DFT results

bare Ni(111) surface, ordered monolayer of the carboxylic acid C11H5F17O2 (R-COOH → RCOO* + ½ H2, R = 1H,1H,2H,2H-perfluorodecyl), molecular coverage 2.4 nm⁻², 1 per periodic cell; BEEF-vdW on rev-vdW-DF2 geometries (remark: this kind of calculation missed its lab check; such changes were mostly too negative); work function shift ΔΦ on coating: 0.49 eV
bare TiN(100), ordered monolayer of the alkyne C12H5F17 (R-C≡CH → RCC* + ½ H2, R = 1H,1H,2H,2H-perfluorodecyl), 3.2 molecules per nm², 2 per cell; BEEF-vdW on rev-vdW-DF2 geometries (remark: this kind of calculation missed its lab check; such changes were mostly too negative); work function shift ΔΦ on coating: 2.40 eV
bare Cu(100), ordered monolayer of the carboxylic acid C12H22O2 (R-COOH → RCOO* + ½ H2, R = undec-10-enyl), 4.51 molecules per nm², 2 per cell; r2SCAN+rVV10 on rev-vdW-DF2 geometries (remark: this kind of calculation missed its lab check; such changes were mostly too negative); work function shift ΔΦ on coating: -0.43 eV
bare AlN(10-10), ordered monolayer of the amine C18H39N (R-NH2 → RNH2*, R = octadecyl), 3.24 molecules per nm², 1 per cell; optB88-vdW on rev-vdW-DF2 geometries (remark: this kind of calculation missed its lab check; such changes were mostly too negative; protons moved, so the layer isn't quite the equation's product); vacuum level shift ΔE$_{vac}$ on coating, excluding band bending: -0.39 eV
bare rutile TiO2(110), ordered monolayer of the alcohol C8H18O (R-OH → RO* + H*, R = octyl, H* on a surface anion), 5.23 molecules per nm², 2 per cell; rev-vdW-DF2 (remark: this kind of calculation missed its lab check; sensitive to the slab's thickness; such changes were mostly too negative; protons moved, so the layer isn't quite the equation's product); vacuum level shift ΔE$_{vac}$ on coating, excluding band bending: -2.14 eV
bare Ru(10$\bar{1}$0) surface, ordered monolayer of the carboxylic acid C13H26O2 (R-COOH → RCOO* + ½ H2, R = dodecyl), molecular coverage 4.36 nm⁻², 1 per periodic cell; BEEF-vdW on rev-vdW-DF2 geometries (remark: this kind of calculation missed its lab check; such changes were mostly too negative); work function shift ΔΦ on coating: -1.21 eV
4H-SiC(0001), with one OH on each top Si atom, ordered monolayer of the silanetriol C6H3F5O3Si (O-H* + R-Si(OH)3 → O-Si(OH)2R* + H2O, R = pentafluorophenyl), 3.05 molecules per nm², 1 per cell; BEEF-vdW on rev-vdW-DF2 geometries (remark: this kind of calculation missed its lab check; on the hexagonally stacked one of this polytype's two terraces; such changes were mostly too negative; the silanes aren't cross-linked; the uncoated slab has two close forms, which differ in work function); vacuum level shift ΔE$_{vac}$ on coating, excluding band bending: 0.85 eV
bare (110) surface of NiAl, ordered monolayer of the amine C18H39N (R-NH2 → RNH2*, R = octadecyl), molecular coverage 4.33 nm⁻², 1 per periodic cell; rev-vdW-DF2 (remark: this kind of calculation missed its lab check; such changes were mostly too negative); work function shift ΔΦ on coating: -2.86 eV
bare Ag(111), ordered monolayer of the phosphonic acid C11H25O3P (R-PO(OH)2 → RPO3H* + ½ H2, R = undecyl), 3.97 molecules per nm², 2 per cell; r2SCAN+rVV10 on rev-vdW-DF2 geometries (remark: this kind of calculation missed its lab check; such changes were mostly too negative); work function shift ΔΦ on coating: -0.45 eV
bare Rh(111) surface, ordered monolayer of the phosphonic acid C6H7O3P (R-PO(OH)2 → RPO3* + H2, R = phenyl), molecular coverage 4.02 nm⁻², 2 per periodic cell; BEEF-vdW on rev-vdW-DF2 geometries (remark: this kind of calculation missed its lab check; such changes were mostly too negative); work function shift ΔΦ on coating: -0.99 eV
bare (10$\bar{1}$0) surface of GaN, ordered monolayer of the carboxylic acid C7HF5O2 (R-COOH → RCOO* + H*, R = pentafluorophenyl, H* on a surface anion), molecular coverage 3.04 nm⁻², 1 per periodic cell; BEEF-vdW on rev-vdW-DF2 geometries (remark: this kind of calculation missed its lab check; such changes were mostly too negative); vacuum level shift ΔE$_{vac}$ on coating, excluding band bending: -0.25 eV
bare (110) surface of RuAl, ordered monolayer of the alcohol C10H5F17O (R-OH → RO* + ½ H2, R = 1H,1H,2H,2H-perfluorodecyl), molecular coverage 2.66 nm⁻², 1 per periodic cell; rev-vdW-DF2 (remark: this kind of calculation missed its lab check; r2SCAN+rVV10's magnetism here may be an artefact; such changes were mostly too negative); work function shift ΔΦ on coating: 0.26 eV